Q: What does vdW-DF-cx give for a m-HfO2(010) slab (10.3 Å film)?
A: The computed band gap E_g is 1.57 eV.
Experiment gives bulk HfO2 (monoclinic, P21/c) a band gap of 5.8 eV.